KTlMnSnI6 (R3) by LAK -> computed VBM–CBM gap 1.83 eV
Cd2HfTiO6 (R3) by N12 -> volume per atom 12.3 Å³/atom